{"compound": "diffusion of the pair of substitutional W and a vacancy on Si sites along the (112)[1-10] symmetric tilt grain boundary in C11b MoSi2", "method": "PBEsol", "remark": "not checked against measurements; the defect's lowest form includes an antisite, and might come apart", "migration barrier (along [1-10]) [eV]": 2.86, "migration barrier (along [11-1]) [eV]": 3.68, "migration barrier in the easiest direction minus the bulk's [eV]": 1.74, "migration barrier in the easiest direction minus the bulk's, plus the segregation energy [eV]": -1.03}
{"compound": "bare monoclinic-phase ZrO₂ (1̄11) substrate", "system": "C atom (in C4H9S; bonded to 2 H and 2 C; 2.7 Å above the adsorbate-free surface's top heavy atom) of reacted BuSH (split into C4H9S (on Zr) and H (on O)), adsorption density 0.75 nm⁻²", "method": "r2SCAN on r2SCAN+rVV10 geometries", "remark": "other products may be lower", "Bader charge of C (ground state) [e]": 0.08, "Bader charge of C (with the core hole, counting its charge) [e]": -1.07, "adsorbate's gain of Bader electrons with the core hole (which overstates the charge transfer)": 0.13}
{"compound": "R3m γ-InSe with 3.12% Cd_In (Cd concentration 5.3×10²⁰ cm⁻³)", "system": "layered bulk, q = 0 dopants in a periodic supercell, site adjacent to 3 Se and 1 In on the −z side of its layer, cell fixed at the host r2SCAN+rVV10 lattice, dopant site 3m, spin-orbit coupling not included", "method": "HSE06 on r2SCAN+rVV10 geometries", "remark": "this method missed its lab check; another form is close in energy, and other methods may prefer it", "rise of the absorption edge (undoped host with as many holes in rigid bands) [eV]": 0.624, "optical effective mass (undoped host with as many holes in rigid bands) [m_e]": 0.529, "unscreened plasma energy (undoped host with as many holes in rigid bands) [eV]": 1.18}
{"compound": "cubic Y₂O₃", "space_group": "Ia3̄", "system": "Al–Ca complex (Al(Y)–Ca(Y)), charge 0, spin 1/2, on the Y site with 6 O at a mean 2.28 Å and the Y site with 6 O at a mean 2.28 Å, about C1 symmetry, nucleus: Ca with 6 O at 2.33 to 2.55 Å, part of the defect, 2.37 Å from the atom with the most spin", "method": "PBEsol on HSE06 geometries", "remark": "a lower, rearranged state exists", "quadrupole coupling eQVzz/h of ⁴³Ca [MHz]": -4.09, "net spin on the atom (in its Voronoi cell) [electrons]": -0.004}